At the LAK on r²SCAN geometries level, an In atom (neighbours O at 2.15, 2.21, 2.25, 2.30 and 2.48 Å; H at 1.76 Å; nearest metal Zn at 2.91 Å; 1.76 Å from the defect) at an O vacancy holding two H (charge 0; as two H on metals; the missing O was bonded to 2 Ga and 1 Zn; nearest metals Ga at 1.7 Å, Ga at 1.9 Å, Zn at 3.4 Å, In at 3.9 Å and Ga at 4.1 Å) in reduced-density amorphous InGaZnO4 (ρ = 5.24 g cm⁻³) (remark: such values missed their lab check, which had only other elements; a learned potential made the glass; the sign means little, as η is near 1) shows a ¹¹⁵In NMR quadrupolar coupling parameter C_Q of -296 MHz and an electric field gradient asymmetry parameter of 0.98. According to harmonic transition-state theory on rev-vdW-DF2, the reaction Al(Me-amd)* → Al* + Me-amd* on Al-terminated θ-CuAl2(001) precovered with 10.9 Al per nm² (1.46 nm² cell, Me-amd: N,N'-dimethylacetamidinate) (remark: this method missed its lab check on clean surfaces' barriers; the surface itself rearranges; the saddle has no imaginary mode on a rigid slab) has a log₁₀ of the forward rate constant k_f (s⁻¹) at 200 °C of 7.0, a log₁₀ of the forward rate constant k_f (s⁻¹) at 300 °C of 8.1 and a log₁₀ of the forward rate constant k_f (s⁻¹) at 400 °C of 8.8. According to LC-ωPBE-D3(BJ)/SMD//B3LYP-D4, H3PO4-induced Si–N scission of Si(NHSiH3)(OSiH3)(OH)-NHSiH3 (SiON cluster model) in water (3 further explicit waters, etchant at 1 mol/L, associative path) (remark: this method missed its lab check; ωB97M-V's Si-N barriers are far below those from measured etch rates) has a ΔG‡(25 °C, largest rise from reactants or any earlier minimum) of 44.9 kJ mol⁻¹ and a decadic logarithm of the Eyring–Polanyi rate per bond in s⁻¹ at 25 °C with etchant at 1 mol dm⁻³ of 4.9. According to DD-r²SCAN, a complex of a N-for-C substitution and an O-for-C substitution in 4H-CSi (in its lowest form at each charge) (remark: not checked against measurements) has a relaxation volume at charge -1, Fermi level at the top of the valence band of 4.9 Å³, a relaxation volume at charge -1, Fermi level at the bottom of the conduction band of 4.5 Å³, a change in formation energy per unit tensile biaxial strain in the (001) plane for charge state -1 with the Fermi level at the valence band maximum of -250 meV/%, a strain derivative of the defect formation energy for uniaxial stress along [100] (tensile strain positive), charge state -1, E_F at the VBM, minimum over defect orientations of -162 meV/% and a max ∂E_form/∂ε for [100] uniaxial stress, tension positive, maximum taken over orientations, charge state q = -1, ε_F = VBM of -56 meV/%. At the RPBE level, a threefold-coordinated Ga with a dangling bond, bonded to two As and one O, near the interface of Al2O3 on the cation-terminated In0.5Ga0.5As(001) surface (0.5 Å into the In0.5Ga0.5As from interface 1, the upper cation-terminated (001) face of In0.5Ga0.5As against Al2O3, total charge 0, reaction: Ga• + H2O → Ga-OH + H) (remark: one path at one site in one model; the released atom ends up bonded, not free; the reactants have a lower arrangement; not checked against measurements) shows an initial-state energy relative to the isolated neutral dangling bond and gas-phase H2O of 0.17 eV. At the RPBE-D3//r²SCAN+rVV10 level, (CH3)2AlCl adsorbed on Si(100)-(2×1) with each dimer atom bonded to a single Br (coverage 0.85 per nm², intact) (remark: not checked against measurements; counts from the monomer, though the vapour can be largely dimers; at best metastable, as a reacted form is lower in r2SCAN+rVV10) shows an E_ads (negative for stable adsorption) of -0.38 eV. According to r2SCAN, a complex of a N-for-O substitution and a N-for-O substitution in ordered Hf0.5Zr0.5O2 in Pc, No. 7 (polar orthorhombic phase, Hf and Zr in alternate (001) planes, charge +4, at a 4-fold site of O, C1 symmetry, atom: the other of the defect's two N, with 1 N, 2 Hf and 1 Zr as neighbours) has a largest principal self-force constant with all other atoms frozen of 123.6 eV/Å², an intermediate principal value of the onsite force-constant tensor Φ_ii (all other atoms clamped) of 14.5 eV/Å² and a smallest eigenvalue of the on-site force-constant matrix with all other atoms held fixed of 3.18 eV/Å². According to r²SCAN+SOC + Boltzmann transport with a constant mean free path, AlLu2Ni2 in Immm, No. 71 (r2SCAN structure, axes a < b < c) (remark: the same calculation in r2SCAN missed its lab check; so anisotropic that a polycrystal's value can lie far from the mean) has an ordinary low-field Hall coefficient R_H for B ∥ a at 295 K (negative for electrons) of -3.96 ×10⁻¹⁰ m³/C, a 295 K ordinary Hall coeff. (low field, B along b, − for electrons, + for holes) of 2.64 ×10⁻¹⁰ m³/C, an ordinary weak-field Hall coefficient at 295 K with the field along the c axis (negative for electron-like carriers) of 1.90 ×10⁻¹⁰ m³/C and an ordinary R_H at 295 K (low-field limit, directional average, negative if electron-like) of 0.194 ×10⁻¹⁰ m³/C.